DFT results

Compound  System  Functional  Remark  Result
clean NiSi(010) surface (indexed in Pnma with b as the shortest axis)  Cl atom (bonded to Al, and to Ni of the surface) of intact adsorbed AlMeCl2, surface coverage 0.89 nm⁻²  PBEsol ΔSCF on r2SCAN+rVV10 geometries  not checked against measurements; the thin slab distorts; the surface is metastable, as it has a lower form; at best metastable, as a reacted form is lower  core-level Cl 2p3/2 binding-energy shift (relative to Cl bonded to Al in gaseous AlMeCl2, after adding the adsorbate-free surface's work function) -2.19 eV
TiO2(001) (anatase, hydroxylated, terminal OH at 4.7 nm⁻²)  Cl atom (in Cl3Zr; bonded to Zr; accepting an H bond from O; one of 3 alike) of the adsorbed product of the step O-H* + ZrCl4 → O-ZrCl3* + HCl, surface coverage 0.78 nm⁻²  r2SCAN ΔSCF on r2SCAN+rVV10 geometries  not checked against measurements; the real surface's full reconstruction is left out; the product may have lower forms  Cl 2p3/2 core-electron binding energy shift (ΔCEBE) relative to Cl bound to Zr in an isolated ZrCl4 molecule -1.88 eV; initial-state component of the Cl 2p3/2 binding energy shift with respect to Cl bound to Zr in gaseous ZrCl4 -0.82 eV; electronic relaxation part of the chlorine 2p3/2 XPS shift, referenced to Cl attached to Zr in ZrCl4 vapour -1.06 eV